Calculated properties

wurtzite-structure Al0.75Sc0.25N with 6.25% cation-site occupancy by zirconium and 2.08% charge-compensating metal-site vacancies, (0001) film, in-plane biaxial strain -2%, a single quasi-random Al32Sc12Zr3N48 configuration, best (lowest) unconstrained path found for reversing P in 48 f.u. / LDA (remark: not checked against measurements) / ferroelectric switching energy barrier: 69.9 meV per formula unit
beta-trisilicon tetranitride, substitutional C impurity at the Si site paired with the N vacancy (C_Si–V_N), 3-fold Si-coordinated N site, mean distance 1.73 Å, total magnetic moment 0 μB for q = +1 and 1 μB for q = 0 / HSE / configuration-coordinate difference ΔQ between the q = +1 and q = 0 equilibrium geometries: 1.09 amu^½ Å / max. atomic displacement, +1/0: 0.22 Å
rock-salt lead monoselenide (#225), substitutional Zn impurity at the Pb site (Zn_Pb) / r²SCAN+rVV10 / net atomic charge of Zn from Bader analysis, defect charge state 0: 0.84 e
α-aluminium oxide, Ir interstitial (Ir_i), charge -2, spin 1/2, about C1 symmetry, nucleus: Al with 4 O at 1.78 to 1.92 Å and 1 Ir at 2.21 Å, 2.21 Å from the atom with the most spin / DD-PBE0 on HSE06 geometries (remark: a lower, rearranged state exists) / ²⁷Al nuclear quadrupole coupling constant (NQCC): -19.0 MHz / atomic spin population (Voronoi partitioning): -0.005 electrons